Computed values

Formula	Symmetry	Theory	Remark	Elastic modulus C11 [GPa]	Elastic modulus C12 [GPa]	Elastic modulus C13 [GPa]	Elastic modulus C33 [GPa]	Elastic modulus C44 [GPa]
rhombohedral Ba2AuSe2Br	No. 166	PBEsol	doubtful: the cell is unstable against strain in DFT	41.53	28.27	21.92	34.45	-7.25